First-principles data

When an ordered alloy with chromium at a site fraction x = 1/8 on the titanium sublattice of titanium(III) nitride [Fm-3m] (neutral Ti7CrN8 cell of symmetry Fm-3m, in tension along [100], other stresses relaxed) is calculated with RPBE, the σ_true at 15% tensile strain is 23.1 GPa, the σ_true at 17.5% tensile strain is 23.5 GPa, the σ_true at 20% tensile strain is 23.5 GPa and the σ_true at 22.5% tensile strain is 22.9 GPa.